According to r2SCAN, Ag₃Mo₂O₈ (No. 64) has a principal EFG component V_zz at the Mo site of -2.60 ×10²¹ V/m², a Mo-site field-gradient asymmetry parameter of 0.03, an absolute value of eQV_zz/h at the molybdenum nucleus of 1.39 MHz and a max. NQR freq. (Mo) of 0.416 MHz.

According to r2SCAN, Ca2Au4Zn3Sn (P-4m2) has a principal EFG component V_zz at the Ca site of 1.15 ×10²¹ V/m², a Ca-site field-gradient asymmetry parameter of 0.46, an absolute value of eQV_zz/h at the calcium nucleus of 1.13 MHz, a max. NQR freq. (Ca) of 0.237 MHz, a principal EFG component V_zz at the Sn site of -7.14 ×10²¹ V/m² and a Sn-site field-gradient asymmetry parameter of 0.00.

At the r2SCAN+rVV10 level, NaLi₂CeBi₂ (No. 164) shows a principal EFG component V_zz at the Na site of -0.152 ×10²¹ V/m², a Na-site field-gradient asymmetry parameter of 0.00, an absolute value of eQV_zz/h at the sodium nucleus of 0.382 MHz, a max. NQR freq. (Na) of 0.191 MHz, a principal EFG component V_zz at the Li site of 0.035 ×10²¹ V/m² and a Li-site field-gradient asymmetry parameter of 0.00.

At the r2SCAN+U level, KMnPuBr₆ (No. 163) shows a principal EFG component V_zz at the K site of -0.34 ×10²¹ V/m², a K-site field-gradient asymmetry parameter of 0.24, an absolute value of eQV_zz/h at the potassium nucleus of 0.493 MHz, a max. NQR freq. (K) of 0.249 MHz, a principal EFG component V_zz at the Mn site of -0.26 ×10²¹ V/m² and a Mn-site field-gradient asymmetry parameter of 0.51.

According to r2SCAN, RbInHfF₆ (No. 163) has a principal EFG component V_zz at the F site of 3.11 ×10²¹ V/m² and a F-site field-gradient asymmetry parameter of 0.60.

According to r2SCAN, Sr4In2Ga (R-3m) has a principal EFG component V_zz at the In site of -1.50 ×10²¹ V/m², an In-site field-gradient asymmetry parameter of 0.00, an absolute value of eQV_zz/h at the indium nucleus of 28.0 MHz, a max. NQR freq. (In) of 4.66 MHz, a principal EFG component V_zz at the Ga site of 0.04 ×10²¹ V/m² and a Ga-site field-gradient asymmetry parameter of 0.00.

According to r2SCAN+rVV10, Ba(H₂S)(SH)₂ (No. 26) has a principal EFG component V_zz at the Ba site of 6.06 ×10²¹ V/m², a Ba-site field-gradient asymmetry parameter of 0.76, an absolute value of eQV_zz/h at the barium nucleus of 34.6 MHz and a max. NQR freq. (Ba) of 18.9 MHz.

According to r2SCAN, Ta₅Mo₄Zn (No. 123) has a principal EFG component V_zz at the Zn site of -0.73 ×10²¹ V/m², a Zn-site field-gradient asymmetry parameter of 0.00, an absolute value of eQV_zz/h at the zinc nucleus of 2.14 MHz and a max. NQR freq. (Zn) of 0.642 MHz.